Computed values

Task: estimate the rev-vdW-DF2//r2SCAN+rVV10 result for the reaction Al(acnac)3* → Al vacancy + Al(acnac)3(g) (acnac = 4-iminopent-2-en-2-olate) at a top Al atom (originally bonded to 5 F) on α-AlF3(01-12) at its fivefold site (1.92 nm² cell) (remark: not checked against measurements; a state may be metastable).
Answer: desorption energy of the etch product 3.68 eV

Task: estimate the HSE06-D3(BJ)//r2SCAN+rVV10 result for the reaction Zr(CF3COO)2* + 2 F* → ZrF2(CF3COO)2(g) at the added Zr atom (originally bonded to 6 F) on β-ZrF4(100) bearing one additional ZrF4 unit (1.54 nm² cell) (remark: not checked against measurements).
Answer: desorption energy of the etch product 2.91 eV

Q: What does HSE06-D3(BJ)//r2SCAN+rVV10 give for the reaction Sn(dmae)2* + 2 F* → Sn vacancy + SnF2(dmae)2(g) (dmae = 2-dimethylaminoethoxide) at a top Sn atom (originally bonded to 6 F) on SnF4(001) (1.65 nm² cell) (remark: not checked against measurements)?
A: The desorption energy of the etch product is 4.07 eV.

Q: What does rev-vdW-DF2//r2SCAN+rVV10 give for the reaction Zr(NH3)* + 4 F* → Zr vacancy + ZrF4(NH3)(g) at a top Zr atom (originally bonded to 6 F; already out on the surface, 6.4 Å from its lattice site) on fluorinated (-111)-oriented slab of monoclinic ZrO2 with 18.0 × 10¹⁴ fluorine atoms per cm² (in a rebuilt form of the surface, 1.33 nm² cell) (remark: not checked against measurements; includes a rearrangement of the surface; the surface has many rebuilt forms, and lower ones may exist; the surface is metastable, as it has a lower form)?
A: The desorption energy of the etch product is 2.13 eV.